{"compound": "O-site Cl in amorphous Ga-Zn mixed oxide ([Ga]:[Zn] = 2:1)", "system": "at an O site originally bonded to Ga at 1.94 Å, Zn at 1.97 Å, Zn at 1.98 Å, Ga at 2.13 Å", "method": "r²SCAN", "remark": "a learned potential made the glass; not checked against measurements; one site in one model", "Fermi level, counted upwards from the conduction band minimum, at which the ion takes two electrons and parts into a neutral O vacancy and a distant ion (charge +1) [eV]": 0.17}
{"compound": "O-site F in amorphous In-Ga mixed oxide ([In]:[Ga] = 1:1)", "system": "at an O site originally bonded to In at 2.05 Å, In at 2.06 Å, In at 2.09 Å", "method": "HSE06 (relaxed in HSE06)", "remark": "a learned potential made the glass; not checked against measurements; one site in one model", "Fermi level, counted upwards from the conduction band minimum, at which the ion takes two electrons and parts into a neutral O vacancy and a distant ion (charge +1) [eV]": 0.34}